Calculated properties

- three-step thermal ALD of iridium on the Ir(100) surface with an IrCp(COD)–O3–H2 pulse sequence, doses: 10 Pa for 2 s then 100 Pa for 10 s then 100 Pa for 10 s, with 5 s purges, cod: 1,5-cyclooctadiene: a mean-field microkinetic model on rev-vdW-DF2 (worse than guessing on published processes) (remark: this model missed its lab check; the model has no sink for the precursor's carbon, so any that stays limits growth; no growth of Ir; that may be false, as this functional puts deposition too far uphill) net Ir loading per cycle at T = 200 °C 0.017 atoms/nm²